Computed values

1. Sc3Ag4Si4 (Immm): r2SCAN DOS at the Fermi level 0.24 per eV per atom
2. CaCuAgGa₂ (I-4m2): r2SCAN DOS at the Fermi level 0.46 per eV per atom
3. Ti₂TaC₃ (Pnma): r2SCAN DOS at the Fermi level 0.25 per eV per atom
4. La₇SnCl₁₂ (R-3): r²SCAN+rVV10 DOS at the Fermi level 0.092 per eV per atom
5. NbPd₂ (Immm): r2SCAN DOS at the Fermi level 0.58 per eV per atom
6. Y₂GaSe (R-3m): r2SCAN DOS at the Fermi level 0.35 per eV per atom
7. Nb₄VS₈ (P6₃/mmc): r2SCAN DOS at the Fermi level 0.36 per eV per atom
8. TaCoRuPt (Pmmm): r2SCAN DOS at the Fermi level 0.45 per eV per atom